DFT results

Compound & Symmetry & Functional & Energy of formation [eV/atom] \\
\hline
SrCu₃O₄ & Cmmm, orthorhombic & r2SCAN & -1.33 \\